{"compound": "MgO", "space_group": "Fm-3m", "system": "Y on Mg's site, charge +1, atom: O with 5 Mg at 2.05 to 2.16 Å and 1 Y at 2.19 Å, 2.2 Å from the defect", "method": "PBEsol ΔSCF on r²SCAN geometries", "remark": "such values missed their lab check", "ΔE_B(O 1s) relative to the perfect crystal [eV]": 0.59}
{"compound": "low-density a-InGaZnO4 (ρ = 5.24 g/cm³)", "system": "O atom (neighbours Ga at 1.84 Å (which has 4 O), Zn at 1.85 Å (3 O), Zn at 1.90 Å (3 O); 2.82 Å from the defect) at an O vacancy (charge 0; the missing O was bonded to 1 In and 3 Zn; nearest metals Zn at 1.8 Å, In at 1.9 Å, Zn at 2.3 Å and Zn at 2.7 Å)", "method": "HSE06 ΔSCF on r²SCAN geometries", "remark": "not checked against measurements; a learned potential made the glass", "O 1s XPS binding energy shift vs. the mean over O atoms in the defect-free film [eV]": 0.38}
{"compound": "amorphous In2O3 (a-In2O3)", "system": "O atom (neighbours In at 2.08 Å (which has 5 O), In at 2.11 Å (5 O), In at 2.24 Å (6 O), In at 2.29 Å (7 O); 2.52 Å from the defect) at interstitial H (charge -1; as H on metal; nearest metals In at 1.9 Å, In at 2.0 Å, In at 2.8 Å, In at 2.8 Å and In at 3.3 Å)", "method": "r²SCAN ΔSCF", "remark": "not checked against measurements; a learned potential made the glass; usually not the lowest form at this charge; without the cell's charged background, about 0.2 eV higher per unit of positive charge", "O 1s XPS binding energy shift vs. the mean over O atoms in the defect-free film [eV]": -0.47}
{"compound": "amorphous In-Ga-Zn oxide (In:Ga:Zn = 1:1:4)", "system": "O atom (of a hydroxyl; neighbours Ga at 1.88 Å (which has 4 O), Zn at 2.05 Å (5 O), Zn at 2.24 Å (5 O); H at 1.010 Å; 1.01 Å from the defect) at interstitial H (charge +1; as a hydroxyl; nearest metals Zn at 2.3 Å, Ga at 2.4 Å, Ga at 2.7 Å, Zn at 2.8 Å and Zn at 3.2 Å)", "method": "r²SCAN ΔSCF", "remark": "a learned potential made the glass; includes a lasting rearrangement of the glass; without the cell's charged background, about 0.2 eV higher per unit of positive charge", "O 1s XPS binding energy shift vs. the mean over O atoms in the defect-free film [eV]": 1.54}
{"compound": "OH-terminated α-cristobalite SiO2(101) bearing 4.9 single Si–OH groups per square nanometer", "system": "O atom (in Cl3H2HfO3Si; bonded to H and Si; accepting an H bond from O, donating an H bond to O; one of 2 alike) of the adsorbed product of the step Si-O-H* + HfCl4 → Si-O-HfCl3* + HCl (earlier: SiCl4 binds at O-H and loses Cl as HCl, then H2O replaces the grafted group's Cl with OH, releasing HCl (three times)), 0.61 nm⁻² coverage", "method": "r²SCAN ΔSCF on r²SCAN+rVV10 geometries", "remark": "not checked against measurements; the product may have lower forms", "O 1s chemical shift referenced to the oxygen atom bonded to 2 H in the free H2O molecule [eV]": -1.95, "initial-state contribution to the O 1s core-level shift relative to O bonded to 2 H in gas-phase H2O [eV]": 0.23, "final-state contribution to the O 1s core-level shift relative to O bonded to 2 H in gas-phase H2O [eV]": -2.18}
{"compound": "orthorhombic Hf0.5Zr0.5O2(100) on amorphous SiO2", "system": "O atom (bonded to 2 Hf at 2.11 to 2.23 Å and 2 Zr at 2.13 to 2.22 Å; 2.4 Å from the defect's centre; 5.0 Å into the orthorhombic Hf0.5Zr0.5O2 from the interface) at an O vacancy (charge -2; 5.7 Å into the orthorhombic Hf0.5Zr0.5O2 from the interface) in a stack", "method": "HSE06 ΔSCF", "remark": "atoms' shifts narrowly missed their lab check; one small model of the interface; the alloy is an ordered stand-in", "O 1s core-level shift relative to the same atom in the defect-free structure [eV]": -0.28}
{"compound": "amorphous Al2O3 between Ru(0001) electrodes", "system": "O atom (bonded to 3 Al at 1.74 to 1.85 Å; 3.5 Å into the amorphous Al2O3 from the electrode's outer plane) in a stack", "method": "PBEsol ΔSCF on r²SCAN geometries", "remark": "atoms' shifts narrowly missed their lab check; one small model of the interface; the stack has a lower, rebuilt form; the shift's zero is unsure by a few tenths of an eV", "core-level shift (CLS) of O 1s from its mean binding energy in amorphous Al2O3 between 3 and 5.5 Å from the metal [eV]": -0.05, "initial-state O 1s CLS relative to the average line 3 to 5.5 Å into the amorphous Al2O3 from the metal [eV]": 0.00, "ΔBE(O 1s) from final-state screening (vs. a-Al2O3 average at 3–5.5 Å from the metal) [eV]": -0.05}
{"compound": "amorphous La2O3 film on amorphous HfO2", "system": "mean line of the regular O atoms inside the amorphous HfO2 in a stack", "method": "HSE06 ΔSCF", "remark": "one small model of the interface; includes this model's interface dipole", "O 1s CLS vs. mean BE inside a-La2O3 [eV]": 1.49}
{"compound": "m-ZrO2", "system": "F substituting for O neighboring an O vacancy defect, charge -1, on the O site with 4 Zr at 2.15 to 2.27 Å and the O site with 3 Zr at 2.05 to 2.16 Å, atom: O with 3 Zr at 2.05 to 2.15 Å, 3.6 Å from the defect", "method": "PBEsol ΔSCF on r²SCAN geometries", "remark": "such values missed their lab check; less sure, as charge may have moved towards the hole", "O 1s core-level shift relative to the same site in the perfect crystal [eV]": -0.39, "ΔE_B(O 1s) relative to the perfect-crystal O site average [eV]": -0.62}
{"compound": "ordered Hf0.5Zr0.5O2", "space_group": "Pc, no. 7", "system": "Mg substituting for Hf neighboring interstitial H, polar orthorhombic phase, Hf and Zr in alternate (001) planes, charge -1, atom: O with 2 Zr at 2.08 to 2.21 Å, 1 Hf at 2.16 Å and 1 Mg at 2.16 Å, 2.2 Å from the defect", "method": "r²SCAN ΔSCF", "remark": "such values missed their lab check", "O 1s core-level shift relative to the same site in the perfect crystal [eV]": -0.58, "ΔE_B(O 1s) relative to the perfect-crystal O site average [eV]": -0.35, "initial-state O 1s binding-energy shift with respect to the corresponding site in the pristine crystal [eV]": -0.62, "final-state contribution to the O 1s core-level shift relative to the same site in the perfect crystal [eV]": 0.04}
{"compound": "amorphous Al2O3 with a surface OH density of 7.2 nm⁻²", "system": "O atom (bonded to C and Hf, and to Al of the surface; O-C 1.42 Å, O-Hf 2.23 Å, O-surface Al 1.78 Å) of intact adsorbed Hf(OMe)4, 0.90 nm⁻² coverage", "method": "PBEsol ΔSCF on r²SCAN+rVV10 geometries", "remark": "not checked against measurements; one small patch, and a learned potential made the glass; the surface is metastable, as it has a lower form; partly dissociated, with a bond stretched by over 18%; a bond of the surface opens", "binding-energy shift ΔE_b of the O 1s photoemission peak, with O attached to C and Hf in gaseous hafnium(IV) methoxide as the reference [eV]": 0.15}
{"compound": "Hf0.5Zr0.5O2 on SiO2/Si(001)", "system": "O atom (bonded to 2 Si at 1.65 to 1.66 Å with an angle of 145°; 1.7 Å from the defect's centre; 0.1 Å into the Si from the Si/SiO2 interface at the channel's upper face) at a Si dangling bond (backed by two Si and one O) (charge 0; spin moment 1 μB; 0.6 Å into the Si from the Si/SiO2 interface at the channel's upper face) in a stack", "method": "PBEsol ΔSCF on HSE06 geometries", "remark": "atoms' shifts narrowly missed their lab check; one small model of the interface; the mean of any spin-split line; includes this model's interface dipole", "ΔBE of O 1s (reference: mean line inside the a-SiO2 on top of the channel, defect absent) [eV]": -1.12}
{"compound": "indium zinc oxide (amorphous, 1 In per 3 Zn)", "system": "O atom (neighbours Zn at 1.96 Å (which has 4 O), In at 2.18 Å (6 O), In at 2.26 Å (6 O), In at 2.38 Å (6 O); 3.27 Å from the defect) at an O vacancy (charge 0; the missing O was bonded to 1 In and 3 Zn; nearest metals Zn at 1.8 Å, Zn at 1.8 Å, Zn at 1.8 Å, In at 2.2 Å and Zn at 3.1 Å)", "method": "HSE06 ΔSCF on r²SCAN geometries", "remark": "not checked against measurements; a learned potential made the glass; includes a lasting rearrangement of the glass", "O 1s XPS binding energy shift vs. the mean over O atoms in the defect-free film [eV]": -0.55}
{"compound": "o-Hf0.5Zr0.5O2(100) on a-Al2O3", "system": "O atom (bonded to 3 Al at 1.76 to 1.98 Å; 2.6 Å from the defect's centre; 2.0 Å into the amorphous Al2O3 from the interface) at interstitial H (charge +1; 1.5 Å into the amorphous Al2O3 from the interface) in a stack", "method": "PBEsol ΔSCF on HSE06 geometries", "remark": "atoms' shifts narrowly missed their lab check; one small model of the interface; the alloy is an ordered stand-in; includes this model's interface dipole", "core-level O 1s binding-energy shift (relative to the mean line inside the orthorhombic Hf0.5Zr0.5O2 without the defect) [eV]": 0.55, "initial-state part of the O 1s shift (relative to the mean line inside the orthorhombic Hf0.5Zr0.5O2 without the defect) [eV]": -0.28, "final-state binding-energy shift ΔE_final of O 1s w.r.t. the interior average of defect-free o-phase Hf0.5Zr0.5O2 [eV]": 0.83}
{"compound": "β-Si3N4(0001) surface with 6.0 NH2 and 6.0 NH groups per nm²", "system": "O atom (bonded to C; accepting an H bond from N, accepting an H bond from O) of intact adsorbed hexafluoroacetylacetone (enol), 0.67 nm⁻² coverage", "method": "HSE06 ΔSCF on r²SCAN+rVV10 geometries", "remark": "not checked against measurements; at best metastable, as a reacted form is lower", "core-level O 1s binding-energy shift (relative to O bonded to C in gaseous Hhfac) [eV]": -4.51}
{"compound": "clean (001)-oriented monoclinic HfO2 surface", "system": "O atom (bonded to H and C, and to Hf of the surface; donating an H bond to O) of intact adsorbed acetic acid, 0.95 nm⁻² coverage", "method": "HSE06 ΔSCF on r²SCAN+rVV10 geometries", "remark": "not checked against measurements; the surface is metastable, as it has a lower form; at best metastable, as a reacted form is lower; a bond of the surface opens", "O 1s core-level shift with respect to the O atom bound to H and C in gaseous AcOH [eV]": -1.42}
{"compound": "indium zinc oxide (amorphous, 5 In per 1 Zn)", "system": "O atom (neighbours In at 2.02 Å (which has 5 O), In at 2.09 Å (5 O), In at 2.10 Å (3 O); 2.88 Å from the defect) at an O vacancy (charge 0; the missing O was bonded to 1 In and 2 Zn; nearest metals In at 1.7 Å, Zn at 1.7 Å, Zn at 2.6 Å, In at 3.5 Å and In at 3.6 Å)", "method": "r²SCAN ΔSCF", "remark": "not checked against measurements; a learned potential made the glass", "O 1s XPS binding energy shift vs. the mean over O atoms in the defect-free film [eV]": 0.07}
{"compound": "(001)Si/SiO2 structure (model no. 2)", "system": "O atom (bonded to 2 Si at 1.59 to 1.60 Å with an angle of 168°; 1.5 Å from the defect's centre; 0.3 Å into the amorphous SiO2 from the interface) at a regular Si-Si bond with added H and Cl (charge 0; 1.0 Å into the Si from the interface) in a stack", "method": "r²SCAN ΔSCF on HSE06 geometries", "remark": "atoms' shifts narrowly missed their lab check; one small model of the interface", "O 1s core-level shift relative to the same atom in the defect-free structure [eV]": 0.43}
{"compound": "TiN(001)/a-HfO2/TiN(001) stack with 5.2 extra O atoms per nm²", "system": "O atom (bonded to 1 Si at 1.66 Å and 2 Hf at 2.23 to 2.27 Å; bonded to the added Si; 2.0 Å into the amorphous HfO2 from the electrode's outer plane) at Si on Ti's site (0.9 Å outside the electrode's outer plane) in a stack", "method": "r²SCAN ΔSCF", "remark": "atoms' shifts narrowly missed their lab check; one small model of the interface; the stack has a lower, rebuilt form; includes a wider rearrangement of the stack; atoms move off their sites; the shift's zero is unsure by a few tenths of an eV", "O 1s core-level shift relative to the mean binding energy 3 to 5.5 Å from the metal in defect-free amorphous HfO2 [eV]": 0.58}
{"compound": "Co(0001) (clean surface)", "system": "O atom (in CH3O2S; bonded to S, and to 2 Co of the surface) of reacted MeSO3H (split into CH3O2S (on Co) and OH (on Co)), 1.19 nm⁻² coverage", "method": "PBEsol ΔSCF on r²SCAN+rVV10 geometries", "remark": "not checked against measurements; other products may be lower", "core-level O 1s binding-energy shift (relative to O bonded to S in gaseous MeSO3H, after adding the adsorbate-free surface's work function) [eV]": -2.29}
{"compound": "clean NiAl(110) surface", "system": "O atom (bonded to O, and to Al and Ni of the surface; one of 2 alike) of intact adsorbed O3, 1.08 nm⁻² coverage", "method": "PBEsol ΔSCF on r²SCAN+rVV10 geometries", "remark": "not checked against measurements; at best metastable, as a reacted form is lower", "O 1s BE shift vs. O bound to O in O3(g), with the adsorbate-free surface's work function added [eV]": -5.36}
{"compound": "amorphous phase of In-Ga-Zn-O with 3:1:2 cation stoichiometry", "system": "O atom (neighbours Zn at 2.01 Å (which has 4 O), In at 2.14 Å (5 O), In at 2.21 Å (6 O), In at 2.23 Å (5 O)), melt-quench model no. 4, without defects", "method": "HSE06 ΔSCF on r²SCAN geometries", "remark": "not checked against measurements; a learned potential made the glass", "O 1s XPS binding energy shift vs. the mean over O atoms in the defect-free film [eV]": 0.31}
{"compound": "amorphous HfO2 on amorphous Al2O3", "system": "O atom (bonded to 4 Al at 1.81 to 2.11 Å; 3.9 Å into the amorphous Al2O3 from the interface) in a stack", "method": "r²SCAN ΔSCF on HSE06 geometries", "remark": "atoms' shifts narrowly missed their lab check; one small model of the interface; the band offset between the layers probably has the wrong sign", "O 1s CLS vs. mean BE inside a-HfO2 [eV]": 1.43}
{"compound": "CoSi2(111) (bare, Si-Co-Si termination)", "system": "O atom (in OH; bonded to H, and to Si of the surface) of reacted acetic acid (split into C2H3O (on Co and Si) and OH (on Si)), 0.91 nm⁻² coverage", "method": "PBEsol ΔSCF on r²SCAN+rVV10 geometries", "remark": "not checked against measurements; other products may be lower", "oxygen 1s binding energy plus the work function of the adsorbate-free surface, relative to the 1s binding energy of oxygen bonded to hydrogen and carbon in AcOH vapor [eV]": -3.65}